Computed values

Formula  System  Method  Result
Ru_Mo defect 5.2 Å below the Mo(111) surface  -  rev-vdW-DF2  h_Ru above the clean-surface top atomic plane -5.21 Å; displacement Δr of Ru from its nominal lattice site 0.01 Å; distance from the ruthenium atom to its nearest molybdenum neighbor 2.63 Å; Bader net atomic charge Q(Ru) -0.77 e; maximum atomic displacement d_max in the host 0.04 Å
substitutional Ru at the Si site 4.9 Å below the Ni/Si-terminated NiSi(111) surface  axis convention b < a < c  rev-vdW-DF2  h_Ru above the clean-surface top atomic plane -4.49 Å; displacement Δr of Ru from its nominal lattice site 0.53 Å; distance from the ruthenium atom to its nearest silicon neighbor 2.44 Å; distance from the ruthenium atom to its nearest nickel neighbor 2.47 Å; Bader net atomic charge Q(Ru) -0.26 e; maximum atomic displacement d_max in the host 0.65 Å